At the r2SCAN+rVV10, against HSE06's band edges level, a F interstitial defect in orthorhombic Mg$_2$CdSeS$_2$ (space group Cmc2$_1$, no. 36) shows a donor ionisation energy (E$_C$ − E$_D$) of 2.23 eV, an E$_A$ − E$_V$ of 1.20 eV and a depth of the defect's deepest level from the nearer band edge of 1.20 eV.
At the r2SCAN, against HSE06's band edges level, a Co interstitial defect in monoclinic bismuth scandate shows a donor ionisation energy (E$_C$ − E$_D$) of 0.77 eV, an E$_A$ − E$_V$ of 3.32 eV and a depth of the defect's deepest level from the nearer band edge of 1.62 eV.
At the r2SCAN, against HSE06's band edges level, Sr-site Rh in rhombohedral strontium calcium uranium oxide SrCaU$_2$O$_8$ (space group R$\bar{3}$m, no. 166) shows a donor ionisation energy (E$_C$ − E$_D$) of 1.23 eV, an E$_A$ − E$_V$ of 2.70 eV and a depth of the defect's deepest level from the nearer band edge of 1.23 eV.
According to a hydrogen-like model (on r2SCAN+rVV10's band mass), interstitial Be in Hg3SeS2 (space group Cc) (remark: a hydrogen-like estimate) has a donor ionisation energy (E$_C$ − E$_D$) of 0.00 eV and a depth of the defect's deepest level from the nearer band edge of 0.01 eV.
According to r2SCAN, against HSE06's band edges, N-site C in monoclinic indium aluminum nitride InAl$_3$N$_4$ (space group Cm, no. 8) has a donor ionisation energy (E$_C$ − E$_D$) of 2.72 eV, a depth of the defect's deepest level from the nearer band edge of 1.67 eV and a depth of the impurity acceptor level above the top of the valence band of 1.84 eV.
At the r2SCAN, against HSE06's band edges level, a Cl interstitial defect in α-dibismuth trimolybdenum dodecaoxide shows a donor ionisation energy (E$_C$ − E$_D$) of 2.13 eV, an E$_A$ − E$_V$ of 1.55 eV and a depth of the defect's deepest level from the nearer band edge of 1.55 eV.
At the r2SCAN, against HSE06's band edges level, Ti-site Pb in cubic strontium titanate shows a donor ionisation energy (E$_C$ − E$_D$) of 3.20 eV, an E$_A$ − E$_V$ of 3.08 eV and a depth of the defect's deepest level from the nearer band edge of 0.26 eV.
According to r2SCAN, against HSE06's band edges, a Li interstitial defect in cubic scandium pyrogermanate (space group Fd$\bar{3}$m, no. 227) has a donor ionisation energy (E$_C$ − E$_D$) of 0.91 eV and a depth of the defect's deepest level from the nearer band edge of 0.91 eV.
According to r2SCAN, against HSE06's band edges, As on Zr's site in ZrO2 (space group Pca21) has a donor ionisation energy (E$_C$ − E$_D$) of 3.02 eV, an E$_A$ − E$_V$ of 2.48 eV and a depth of the defect's deepest level from the nearer band edge of 2.48 eV.
At the r2SCAN, against HSE06's band edges level, Cd-site K in tetragonal MgCdSi$_2$As$_4$ (space group I$\bar{4}$, no. 82) shows a donor ionisation energy (E$_C$ − E$_D$) of 1.42 eV, an E$_A$ − E$_V$ of 0.61 eV, a depth of the defect's deepest level from the nearer band edge of 0.61 eV, a defect luminescence band maximum of 0.90 eV and a classical carrier capture barrier ΔE$_b$ of 0.54 eV.
At the r2SCAN, against HSE06's band edges level, a Cu interstitial defect in beta-cadmium diphosphide (space group P4$_3$2$_1$2, no. 96) shows a donor ionisation energy (E$_C$ − E$_D$) of 0.75 eV, an E$_A$ − E$_V$ of 1.39 eV and a depth of the defect's deepest level from the nearer band edge of 0.75 eV.
At the a hydrogen-like model (on r2SCAN's band mass) level, a Li interstitial defect in α-strontium aluminate (remark: a hydrogen-like estimate) shows a donor ionisation energy (E$_C$ − E$_D$) of 0.08 eV and a depth of the defect's deepest level from the nearer band edge of 0.08 eV.
At the r2SCAN, against HSE06's band edges level, interstitial P in CdBe2Se3 (space group Fdd2) shows a donor ionisation energy (E$_C$ − E$_D$) of 1.84 eV, an E$_A$ − E$_V$ of 1.50 eV and a depth of the defect's deepest level from the nearer band edge of 1.50 eV.
At the a hydrogen-like model (on r2SCAN+rVV10's band mass) level, interstitial Ag in MgCdGe2As4 (space group I-4) (remark: a hydrogen-like estimate) shows a donor ionisation energy (E$_C$ − E$_D$) of 0.01 eV and a depth of the defect's deepest level from the nearer band edge of 0.01 eV.
At the r2SCAN, against HSE06's band edges level, Sn on Te's site in BeTe (space group F-43m) shows a donor ionisation energy (E$_C$ − E$_D$) of 2.17 eV, an E$_A$ − E$_V$ of 1.34 eV and a depth of the defect's deepest level from the nearer band edge of 1.34 eV.
At the r2SCAN, against HSE06's band edges level, Ga-site Pd in monoclinic indium gallium nitride InGa$_3$N$_4$ (space group Cm, no. 8) shows a donor ionisation energy (E$_C$ − E$_D$) of 1.23 eV, an E$_A$ − E$_V$ of 1.65 eV and a depth of the defect's deepest level from the nearer band edge of 0.95 eV.